Calculated properties

Task: estimate the r²SCAN+rVV10 result for the ligand transfer O* + GeF4 → O-GeF3* + F*, which hands F to a top Mg atom (originally bonded to 5 O) on bare (100) facet of MgO (surface unit cell of 1.41 nm²).
Answer: length of the new F-Mg bond in the product 1.83 Å and length of the new Ge-O bond in the product 1.72 Å